Simulation summary

DFT (PBE) predicts that ZrPtGe in F-43m, #216 has an incompressibility of 145 GPa.

PET-OMat-S (machine-learned potential) gives MgCu4S4Se in R3m, #160 (remark: without LO-TO splitting) a top zone-centre optical mode of 367 cm-1.

RPBE predicts that PbZnTe2 in R-3m, #166 (on the lattice of SnZnTe2) has a D(E) averaged from about 0.2 eV below to about 0.2 eV above EF of 0.174 states/eV per atom and an average vF of 5.858 10⁵ m/s.

PBE+D3(BJ) gives LiGaNCl in R3m, #160 (remark: without LO-TO splitting) a top zone-centre optical mode of 555 cm-1.

DFT (PBEsol) predicts that Ti3PdSi4 in Pm (+1% biaxial strain in the (001) plane) has a V/N of 14.6 Å^3/atom.

HSE06@PBE predicts that moschelite (mercurous iodide) in I4/mmm, #139 (+0.75% uniaxial strain along [100]) has a computed smallest valence-to-conduction band gap at the same k-point of 2.602 eV.

SevenNet-0 (machine-learned potential) gives In5Ga3 in C2/m, #12 (remark: doubtful; without LO-TO splitting) a top zone-centre optical mode of 109 cm-1.

MACE-MPA-0 (machine-learned potential) predicts that Sc2GaN3 in P-3m1 (-1.5% biaxial strain in the (0001) plane) has a strain energy Es of 7.632 meV per atom and a mean biaxial stress (tension positive) of -7.717 GPa.

DFT (PBEsol) predicts that HfZr3N4 in Cmmm, #65 has a density of 9.022 g/cm³, an avg. NN distance rNN of 2.253 Å, an a of 6.424 Å, a unit-cell parameter b of 9.077 Å, a lattice parameter c of 3.208 Å and an average Zr-site bond length (6 nearest neighbors) of 2.281 Å.

PET-MAD-S 1.6 (machine-learned potential) gives Cd2STe in P4/mmm, #123 an E_form of -0.49 eV per atom.

DFT-LDA predicts that Pt8Ge3Si5 in Pm, #6 has a D(E) averaged from about 0.4 eV below to about 0.4 eV above EF of 0.252 states/eV per atom.

vdW-DF-cx predicts that HgZnO2 in P3m1, #156 has a V/N of 13.9 Å^3/atom.

SevenNet-0+D3(BJ) (machine-learned potential) predicts that HfTi3O8 in P2/c, #13 (P2/c order with 50% unlike pairs) has an E − E(C222 ordering) of 1.167 meV per atom.

DFT (PBE) gives B1 cadmium telluride a D(E) averaged from about 0.2 eV below to about 0.2 eV above EF of 0.417 states/eV per atom and an average vF of 5.806 10⁵ m/s.

PBE+U gives TlFeVF6 in Imma, #74 a V/N of 16.6 Å^3/atom.

DFT (PBEsol) gives HfZrO4 in P-4m2 (at 4 GPa) an a of 3.551 Å, a lattice parameter c of 5.107 Å, a density of 8.606 g/cm³ and an avg. NN distance rNN of 2.066 Å.